Simulation summary

Hg3ZnTe4 [I-42m], (100) surface, 16.0 Å film
functional: GAM
E_vac − E_VBM: 5.01 eV